DFT results

* monoclinic MnNa<sub>2</sub>O<sub>4</sub>Sn in P2/m, spins alternating (100) planes: DFT (PBEsol) total magnetic moment per atom 0.00 μB/atom
* tetragonal AsNi<sub>5</sub>V in P4/mmm: DFT (PBEsol) density 8.403 g cm⁻³, mean nearest-neighbour distance 2.400 angstrom, unit-cell edge length a 3.532 angstrom, length of lattice vector c 6.644 angstrom, first-shell ⟨d⟩ at the Ni site 2.519 angstrom
* rhombohedral Al<sub>2</sub>GaN<sub>5</sub>Sc<sub>2</sub> in R-3m: DFT (r2SCAN) hole effective mass m<sub>h</sub>* harmonically averaged over directions 0.683 m0, Hill-averaged shear modulus G<sub>H</sub> 149.3 GPa, E<sub>VRH</sub> 370.7 GPa, stiffness matrix element C11 486.1 GPa, stiffness matrix element C12 137.9 GPa
* orthorhombic As<sub>2</sub>BGa<sub>2</sub>P in Imm2, +3% biaxial strain in the (001) plane: r2SCAN+D3(BJ) hole effective mass m<sub>h</sub>* harmonically averaged over directions 0.183 m0, energy relative to the unstrained structure 16.94 meV atom⁻¹, avg. in-plane stress (+ = tension) 4.713 GPa
* Zr3GaN in Cmcm: PET-OMAD-S (machine-learned potential) (remark: without LO-TO splitting) ω<sub>max</sub>(Γ) 515 cm^-1
* trigonal IrSn<sub>4</sub> in P3<sub>1</sub>21: DFT (PBEsol) (remark: without LO-TO splitting) ω<sub>max</sub>(Γ) 184 cm^-1
* orthorhombic CdMg<sub>2</sub>S<sub>2</sub>Te in Cmc2<sub>1</sub>: hybrid DFT (HSE06) maximum distance from Te to its first-shell neighbors 2.827 angstrom
* orthorhombic Al<sub>2</sub>B<sub>2</sub>BiInSb<sub>4</sub> in Imm2: MACE-MPA-0 (machine-learned potential) K<sub>0</sub> 54 GPa
* orthorhombic BaPb<sub>4</sub>Se<sub>5</sub> in Immm: DFT (PBEsol) average volume per atom 29.7 Å³ per atom
* hexagonal iron diboride in P6/mmm: DFT-LDA total magnetic moment per atom 0.00 μB/atom
* rhombohedral AlAs<sub>4</sub>In<sub>6</sub>P<sub>3</sub> in R3m, at 3 GPa: hybrid DFT (HSE06) DOS near E<sub>F</sub> (about ±0.4 eV) 0.319 states/eV per atom
* monoclinic Be<sub>3</sub>Pb<sub>3</sub>S<sub>2</sub>Se<sub>4</sub> in Cm, -1.5% uniaxial strain along [010]: GLLB-SC hole effective mass m<sub>h</sub>* harmonically averaged over directions 0.657 m0
* Co5Pt4Ni in Pmmm: DFT-LDA (remark: without LO-TO splitting) ω<sub>max</sub>(Γ) 275 cm^-1
* Sr3TeS6 in C2/m: DFT (r2SCAN) enthalpy of formation -1.25 eV per atom
* tetragonal Cd<sub>2</sub>S<sub>2</sub>SeSn in I4mm: vdW-DF3-opt2 (remark: doubtful: it includes the strain energy of another functional's geometry) enthalpy of formation -0.55 eV per atom
* orthorhombic MoNb<sub>2</sub>Se<sub>8</sub>W in Pmm2: DFT-LDA DOS near E<sub>F</sub> (about ±0.4 eV) 0.424 states/eV per atom
* monoclinic AsSbTe<sub>3</sub> in C2/m: PET-OMAD-S+D3(BJ) (machine-learned potential) (remark: without LO-TO splitting) ω<sub>max</sub>(Γ) 180 cm^-1
* trigonal HfS<sub>6</sub>VZr in P3m1, +6.75% shear strain between [11-20] and [1-100]: rev-vdW-DF2 maximum atom-resolved spin moment 1.097 μB, energy relative to the unstrained structure 12.49 meV atom⁻¹, shear stress component 3.292 GPa
* tetragonal LaOPPt in P4/nmm: TM DOS near E<sub>F</sub> (about ±0.2 eV) 0.329 states/eV per atom
* tetragonal Bi<sub>2</sub>OSr<sub>5</sub>Te in P4/mmm: DFT (PBEsol) average volume per atom 32.4 Å³ per atom
* cubic BaBiHgK in F-43m: hybrid DFT (HSE06) CBM effective mass 0.19 m0
* SrCaNI in P63mc: hybrid DFT (HSE06) average volume per atom 24.8 Å³ per atom
* monoclinic IrLa<sub>4</sub>O<sub>7</sub> in C2/m, -1.5% uniaxial strain along [010]: DFT (r2SCAN) maximum distance from O to its first-shell neighbors 2.538 angstrom, mean ε<sub>trans</sub> 0.503 %
* tetragonal FeIn<sub>3</sub>Pt<sub>12</sub> in P4/mmm: DFT (r2SCAN) unit-cell edge length a 3.988 angstrom, length of lattice vector c 15.90 angstrom, density 18.00 g cm⁻³, mean nearest-neighbour distance 2.784 angstrom